First-principles data

Q: What does r2SCAN+rVV10 give for the 180-degree domain wall lying in (010) in ferroelectric Pca21 Hf0.5Zr0.5O2 (with the tetragonal pattern kept and the polar layers in register, cations ordered in planes that alternate along b) (remark: not checked against measurements)?
A: The calculated band gap (of a single domain, on the supercell's k-mesh) is 4.56 eV, the calculated band gap (with the walls, on the supercell's k-mesh) is 4.44 eV, the VBM position relative to the single-domain VBM is 0.13 eV and the change in conduction band minimum from the single-domain value is 0.01 eV.

Q: What does HSE06 on r2SCAN+rVV10 geometries give for ZB AlN containing 25% zinc and 8.33% tungsten (cation basis) (unstressed, disorder represented by a single Al32Zn12W4N48 quasirandom cell) (remark: this method missed its lab check)?
A: The calculated band gap (counting any defect levels) is 1.99 eV.

Task: estimate the DFT-PBEsol result for antipolar o-HfO2 (Pbca) with Ce substituted at 6.25% of the cation sites (film constrained in plane to the (001) net of the polar phase, biaxially strained by -3%, own lowest-energy orientation, alloy modeled by one Hf30Ce2O64 SQS) (remark: not checked against measurements).
Answer: calculated band gap (counting any defect levels) 2.32 eV

Q: What does r2SCAN+rVV10 give for Dy/Ta co-substituted anatase TiO2 with 1 Dy and 1 Ta on the Ti sublattice per 8 f.u. (most stable of the configurations tested, unstressed, P1 space group) (remark: not checked against measurements; 4f levels left out)?
A: The calculated band gap is 2.52 eV.